Formula, System, Functional, Remark, Initial-state O 1s binding-energy shift (relative to its element's mean in the defect-free film) [eV], Initial-state O 1s binding-energy shift (relative to the same atom without the defect) [eV]
amorphous InGaZnO4 (cooled at 3 K/ps), "O atom (bonded to 3 In and 1 Ga; 3.15 Å from the defect) at an O vacancy (charge +2; the missing O was bonded to 1 In, 1 Ga and 1 Zn; nearest metals Ga at 2.2 Å, In at 2.3 Å, Zn at 2.3 Å, Zn at 2.7 Å and Zn at 3.2 Å)", DFT (r2SCAN), "not checked against measurements; a learned potential made the glass; without the cell's charged background, about 0.2 eV higher per unit of positive charge; with the core hole its sign may differ", 0.55, 0.14